DFT results

Task: estimate the r2SCAN result for the (010) surface of Mg8Pd2Zn (C2/m) (ending in Mg8Pd2Zn over Mg8Pd2Zn).
Answer: work function 3.8 eV

Task: estimate the r2SCAN result for Eu5Pb3(1 1 0) surface (I4/mcm, no. 140) (Eu2Pb2 termination above 2 Eu).
Answer: work function 3.5 eV

Q: What does r2SCAN give for Gd5In3O(1 0 1) surface (I4/mcm, no. 140) (half a layer of In termination above Gd)?
A: The work function is 3.2 eV.

Task: estimate the r2SCAN result for MnCoRhGa(1 1 1) surface (F-43m, no. 216) (Co termination above Ga).
Answer: work function 3.8 eV

Q: What does r2SCAN give for Nb9PdAs7(21-30) surface (P-6, no. 174) (Nb2As termination above As)?
A: The work function is 4.0 eV.

Q: What does r2SCAN give for ordered Fe3Ga0.5Al0.5(1 0 0) surface (P4/mmm, no. 123) (Fe2GaAl termination above 4 Fe)?
A: The work function is 4.6 eV.

Task: estimate the r²SCAN+rVV10 result for inverse perovskite Ba3PbO(1 1 1) surface (O termination above Ba3Pb).
Answer: work function 2.9 eV

Q: What does r2SCAN give for Sr3Tl5(0 0 1) surface (Cmcm, no. 63) (Tl termination above 2 Sr)?
A: The work function is 3.2 eV.